{"formula": "monoclinic HfO2", "case": "barium-barium pair (BaHf–BaHf), charge -1, spin 1/2, about C1 symmetry, nucleus: O with 1 O at 2.01 Å and 3 Hf at 2.07 to 2.28 Å, 2.01 Å from the atom with the most spin", "xc": "HSE", "remark": "this charge is never the stable one", "PAW-sphere p spin population of the atom [electrons]": 0.370}
{"formula": "wurtzite AlN", "case": "lithium-zinc pair (LiAl–ZnAl), charge -1, spin 1, about Cs symmetry, nucleus: N with 3 Al at 1.83 to 1.85 Å and 1 Li at 1.93 Å, 3.41 Å from the atom with the most spin, mean of 2 alike", "xc": "HSE", "PAW-sphere p spin population of the atom [electrons]": 0.038}
{"formula": "α-Al2O3", "sg": "R-3c", "case": "Ga on Al's site next to a vacancy of Al, charge 0, spin 3/2, about C1 symmetry, nucleus: O with 3 Al at 1.85 to 2.06 Å and 1 Ga at 2.05 Å, 2.34 Å from the atom with the most spin", "xc": "HSE", "remark": "a state with opposed spins is lower; the ground state is unsure", "PAW-sphere p spin population of the atom [electrons]": 0.122}
{"formula": "α-quartz SiO2", "sg": "P3221", "case": "magnesium-copper pair (Mg_Si–Cu_i), charge +2, spin 3/2, about C1 symmetry, nucleus: O with 2 Si at 1.60 to 1.63 Å, 5.28 Å from the atom with the most spin", "xc": "HSE", "PAW-sphere p spin population of the atom [electrons]": 0.078}
{"formula": "ordered Hf0.5Zr0.5O2", "sg": "Pc", "case": "lanthanum-yttrium pair (LaZr–YZr), polar orthorhombic phase, Hf and Zr in alternate (001) planes, charge -1, spin 1/2, about C1 symmetry, nucleus: O with 1 O at 2.12 Å, 2 Hf at 2.18 to 2.26 Å, 1 Zr at 2.21 Å and 1 Y at 2.38 Å, 2.12 Å from the atom with the most spin", "xc": "HSE", "remark": "this charge is never the stable one", "PAW-sphere p spin population of the atom [electrons]": 0.323}